Simulation summary

Hf2ZrIrAu2Al3 (space group Amm2), neutral Hf-on-Al antisite (site 2 of 2), 36-atom cell, from the pure elements / r2SCAN / formation enthalpy 1.25 eV
Zr3Ni4Si2 (space group P31m), neutral V_Ni (12-fold site), 27-atom cell, from the pure elements / r2SCAN / formation enthalpy 2.36 eV
MoBiO4 (space group Pnc2), neutral Bi_Mo, 24-atom cell, from the pure elements / PBEsol (remark: doubtful) / formation enthalpy 0.99 eV
Ba2TiRuO6 (space group I4/mmm), neutral O interstitial, 30-atom cell, from the pure elements / MACE-MPA-0 (machine-learned potential) / formation enthalpy 1.85 eV
Hf3Rh2CuGaAl2 (space group Cm), neutral V_Hf (site 2 of 2), 27-atom cell, from the pure elements / PET-OMat-S (machine-learned potential) / formation enthalpy 2.87 eV
ordered Hf0.6Zr0.4SSe (space group P3m1), neutral S_Se (site 1 of 5), 45-atom cell, from the pure elements / rev-vdW-DF2 / formation enthalpy -0.55 eV
RhIn4 (space group P2/m), neutral In_i, 30-atom cell, In-rich / r2SCAN / formation enthalpy 0.59 eV
TiNb2WC2 (space group Pm), neutral V_C (next to 2 Nb, 1 Ti and 3 W), 24-atom cell, from the pure elements / SevenNet-0 (machine-learned potential) / formation enthalpy 1.28 eV
Zr3Ge2 (space group P4/mbm), neutral V_Ge, 30-atom cell, Zr-rich / r2SCAN / formation enthalpy 1.30 eV
HfTiSnS6, neutral V_Ti in a sheet, 36-atom cell, from the pure elements / MACE-MPA-0 (machine-learned potential) (remark: doubtful) / formation enthalpy 5.27 eV
Ca5Si2Bi (space group Fmmm), neutral Bi_Ca (9-fold site), 32-atom cell, from the pure elements / r2SCAN / formation enthalpy 1.15 eV
Tl2SiSe3 (space group P-1), neutral Se-on-Tl antisite (8-fold site), 36-atom cell, from the pure elements / PBEsol (remark: doubtful) / formation enthalpy 1.72 eV
Mg5MnS6 (space group C2/m), neutral F_i, 36-atom cell, from the pure elements / HSE06 / formation enthalpy -0.66 eV
PdAg5Sn2 (space group P3m1), neutral V_Pd, 32-atom cell, from the pure elements / HSE06 (remark: doubtful: it includes the strain energy of another functional's geometry) / formation enthalpy 1.20 eV
CuIrGeS4 (space group Imma), neutral Ir_Ge, 28-atom cell, from the pure elements / HSE06 (remark: doubtful: it includes the strain energy of another functional's geometry) / formation enthalpy 0.23 eV
Sc2S3 (space group C2/c), neutral Sc vacancy (site 1 of 2), 30-atom cell, Sc-rich / mBEEF (remark: doubtful: it includes the strain energy of another functional's geometry) / formation enthalpy 9.08 eV